First-principles data

* amorphous InGaZnO4, O atom (neighbours Zn at 1.99 Å (which has 4 O), In at 2.15 Å (4 O), In at 2.18 Å (5 O), In at 2.34 Å (6 O); 1.94 Å from the defect) at an O vacancy (charge +2; the missing O was bonded to 2 In and 2 Zn; nearest metals Zn at 2.0 Å, In at 2.2 Å, In at 2.5 Å, Zn at 2.6 Å and Ga at 3.1 Å): LAK with a full core hole on r²SCAN geometries (remark: such values missed their lab check; a learned potential made the glass; includes a lasting rearrangement of the glass) shift of the onset of the O K-edge absorption (relative to the same atom without the defect) -0.13 eV, shift of the centroid of the O K-edge absorption (relative to the same atom without the defect) -0.17 eV